Zr2Si (I4/mmm) by r2SCAN → Vzz(Si) -0.91 ×10²¹ V/m², (Vxx − Vyy)/Vzz at the Si site 0.00
MoCoNi6 (Amm2) by r2SCAN → Vzz(Mo) -2.73 ×10²¹ V/m², (Vxx − Vyy)/Vzz at the Mo site 0.19, unsigned quadrupole coupling constant (QCC) of Mo 1.45 MHz, highest NQR transition frequency for Mo 0.432 MHz, Vzz(Co) 0.62 ×10²¹ V/m², (Vxx − Vyy)/Vzz at the Co site 0.25
Ra2NiN2 (I4/mmm) by r2SCAN → Vzz(N) -2.93 ×10²¹ V/m², (Vxx − Vyy)/Vzz at the N site 0.01, unsigned quadrupole coupling constant (QCC) of N 1.45 MHz, highest NQR transition frequency for N 1.09 MHz
RbCaMnI5 (C2/c) by r2SCAN+U+rVV10 → Vzz(Rb) 3.53 ×10²¹ V/m², (Vxx − Vyy)/Vzz at the Rb site 0.02, unsigned quadrupole coupling constant (QCC) of Rb 11.4 MHz, highest NQR transition frequency for Rb 5.70 MHz, Vzz(Ca) -2.17 ×10²¹ V/m², (Vxx − Vyy)/Vzz at the Ca site 0.25
Ba2CrN3 (Cmce) by r2SCAN → Vzz(Cr) -2.49 ×10²¹ V/m², (Vxx − Vyy)/Vzz at the Cr site 0.79, unsigned quadrupole coupling constant (QCC) of Cr 9.02 MHz, highest NQR transition frequency for Cr 4.95 MHz
BaSr2In4 (Immm) by r2SCAN → Vzz(Ba) 3.69 ×10²¹ V/m², (Vxx − Vyy)/Vzz at the Ba site 0.86, unsigned quadrupole coupling constant (QCC) of Ba 21.1 MHz, highest NQR transition frequency for Ba 11.8 MHz, Vzz(Sr) 2.03 ×10²¹ V/m², (Vxx − Vyy)/Vzz at the Sr site 0.58
Sr2Pd2Ge3 (Cmcm) by r2SCAN → Vzz(Pd) -2.86 ×10²¹ V/m², (Vxx − Vyy)/Vzz at the Pd site 0.89, unsigned quadrupole coupling constant (QCC) of Pd 45.6 MHz, highest NQR transition frequency for Pd 12.3 MHz
Rb2CaCd2S4 (C2/m) by r2SCAN+rVV10 → Vzz(Rb) -1.31 ×10²¹ V/m², (Vxx − Vyy)/Vzz at the Rb site 0.11, unsigned quadrupole coupling constant (QCC) of Rb 4.22 MHz, highest NQR transition frequency for Rb 2.12 MHz, Vzz(Ca) 4.01 ×10²¹ V/m², (Vxx − Vyy)/Vzz at the Ca site 0.25
Na4Sc3AlS8 (R-3m) by r2SCAN → Vzz(Sc) 0.80 ×10²¹ V/m², (Vxx − Vyy)/Vzz at the Sc site 0.34, unsigned quadrupole coupling constant (QCC) of Sc 4.27 MHz, highest NQR transition frequency for Sc 0.903 MHz, Vzz(Al) -0.169 ×10²¹ V/m², (Vxx − Vyy)/Vzz at the Al site 0.00
Ba2Au3Sn6 (P-62m) by r2SCAN → Vzz(Ba) -1.30 ×10²¹ V/m², (Vxx − Vyy)/Vzz at the Ba site 0.00, unsigned quadrupole coupling constant (QCC) of Ba 7.43 MHz, highest NQR transition frequency for Ba 3.72 MHz
Y2Ir3PdGa4 (P-4m2) by r2SCAN → Vzz(Y) 3.77 ×10²¹ V/m², (Vxx − Vyy)/Vzz at the Y site 0.42, Vzz(Pd) 9.37 ×10²¹ V/m², (Vxx − Vyy)/Vzz at the Pd site 0.00, unsigned quadrupole coupling constant (QCC) of Pd 150 MHz, highest NQR transition frequency for Pd 44.9 MHz
C2H16B9N (P21) by r2SCAN+rVV10 → Vzz(N) -2.19 ×10²¹ V/m², (Vxx − Vyy)/Vzz at the N site 0.03, unsigned quadrupole coupling constant (QCC) of N 1.08 MHz, highest NQR transition frequency for N 0.818 MHz
BaCdAs2O7 (P-1) by r2SCAN → Vzz(Ba) 10.5 ×10²¹ V/m², (Vxx − Vyy)/Vzz at the Ba site 0.95, unsigned quadrupole coupling constant (QCC) of Ba 59.9 MHz, highest NQR transition frequency for Ba 34.1 MHz, Vzz(Cd) 10.6 ×10²¹ V/m², (Vxx − Vyy)/Vzz at the Cd site 0.29
BaCrS2 (P4/nmm) by r2SCAN → Vzz(Ba) 2.89 ×10²¹ V/m², (Vxx − Vyy)/Vzz at the Ba site 0.00, unsigned quadrupole coupling constant (QCC) of Ba 16.5 MHz, highest NQR transition frequency for Ba 8.26 MHz, Vzz(Cr) -3.92 ×10²¹ V/m², (Vxx − Vyy)/Vzz at the Cr site 0.01
La2O2(SO4) (I-42m) by r2SCAN → Vzz(La) -19.3 ×10²¹ V/m², (Vxx − Vyy)/Vzz at the La site 0.33, unsigned quadrupole coupling constant (QCC) of La 96.2 MHz, highest NQR transition frequency for La 20.4 MHz, Vzz(S) -0.28 ×10²¹ V/m², (Vxx − Vyy)/Vzz at the S site 0.00
Y2CoCdC (P4/mmm) by r2SCAN → Vzz(Cd) -2.66 ×10²¹ V/m², (Vxx − Vyy)/Vzz at the Cd site 0.00, Vzz(C) -2.46 ×10²¹ V/m², (Vxx − Vyy)/Vzz at the C site 0.00
KSrInBr6 (P-31c) by r2SCAN+rVV10 → Vzz(Br) 23.7 ×10²¹ V/m², (Vxx − Vyy)/Vzz at the Br site 0.40, unsigned quadrupole coupling constant (QCC) of Br 177 MHz, highest NQR transition frequency for Br 90.9 MHz
TaVMoRu (P4mm) by r2SCAN → Vzz(Ta) 2.62 ×10²¹ V/m², (Vxx − Vyy)/Vzz at the Ta site 0.00, unsigned quadrupole coupling constant (QCC) of Ta 201 MHz, highest NQR transition frequency for Ta 43.0 MHz, Vzz(V) -0.49 ×10²¹ V/m², (Vxx − Vyy)/Vzz at the V site 0.00
TiVO4 (P2/c) by r2SCAN+U → Vzz(Ti) 3.45 ×10²¹ V/m², (Vxx − Vyy)/Vzz at the Ti site 0.58, unsigned quadrupole coupling constant (QCC) of Ti 20.6 MHz, highest NQR transition frequency for Ti 4.26 MHz, Vzz(V) 7.56 ×10²¹ V/m², (Vxx − Vyy)/Vzz at the V site 0.04
TaPd5Zn (P4/mmm) by r2SCAN → Vzz(Ta) -6.76 ×10²¹ V/m², (Vxx − Vyy)/Vzz at the Ta site 0.00, unsigned quadrupole coupling constant (QCC) of Ta 518 MHz, highest NQR transition frequency for Ta 111 MHz, Vzz(Zn) -1.46 ×10²¹ V/m², (Vxx − Vyy)/Vzz at the Zn site 0.00
Pb(SeH)Br (C2/m) by r2SCAN+rVV10 → Vzz(Pb) 29.8 ×10²¹ V/m², (Vxx − Vyy)/Vzz at the Pb site 0.12, Vzz(H) 1.69 ×10²¹ V/m², (Vxx − Vyy)/Vzz at the H site 0.02, unsigned quadrupole coupling constant (QCC) of H 0.117 MHz, highest NQR transition frequency for H 0.088 MHz
VRh4Zn2Sn (P4/mmm) by r2SCAN → Vzz(Sn) -0.03 ×10²¹ V/m²
SrMg2GeSi (I4mm) by r2SCAN → Vzz(Sr) 2.21 ×10²¹ V/m², (Vxx − Vyy)/Vzz at the Sr site 0.00, unsigned quadrupole coupling constant (QCC) of Sr 16.3 MHz, highest NQR transition frequency for Sr 2.71 MHz, Vzz(Mg) 0.32 ×10²¹ V/m², (Vxx − Vyy)/Vzz at the Mg site 0.88
Ba2CuAu3As4 (P-4m2) by r2SCAN → Vzz(Ba) -0.86 ×10²¹ V/m², (Vxx − Vyy)/Vzz at the Ba site 0.41, unsigned quadrupole coupling constant (QCC) of Ba 4.89 MHz, highest NQR transition frequency for Ba 2.51 MHz, Vzz(Cu) 0.83 ×10²¹ V/m², (Vxx − Vyy)/Vzz at the Cu site 0.00